DFT results

Calculations on a Ta interstitial defect in monoclinic hafnia (space group P2_1/c) (M_tot = 1 μ_B at q = +4, M_tot = 0 μ_B at q = +3) with HISS (remark: the spin is unsure; an unsure charge correction; the host also self-traps holes; such barriers missed their lab check, and real ones can be far lower) yield an E_b,p (classical, CC diagram, q = +3 before capture) of 2.46 eV and a Marcus barrier for hole capture in charge state +3 of 2.49 eV.